DFT results

1. Ag2CoLa3 in Cmmm: r2SCAN meta-GGA resistivity–mean free path product along the worst axis 22.7 ×10⁻¹⁶ Ω m²